Simulation summary

Within MS-B86bl, a neutral vacancy on the Sr sublattice in intermetallic Sr₂Pd₄Ga₃Al in P-4m2 (periodic cell with 40 atoms) is found to have a DOS within ~0.4 eV of E_F of 0.492 states/eV per atom.

A neutral vacancy on the Ru sublattice in zirconium ruthenium silicide (ZrRu₂Si₂) in I4/mmm (periodic cell with 25 atoms) was studied in LDA, where its DOS within ~0.4 eV of E_F equals 0.483 states/eV per atom.